Calculated properties

With LDA, we obtain for Co4Ag5Sn3 in P3m1 a DOS within ~0.4 eV of E_F of 0.812 states/eV per atom, a degree of spin polarisation around E_F of -40.80 % and a largest single-site spin moment (m_max) of 1.615 Bohr magnetons.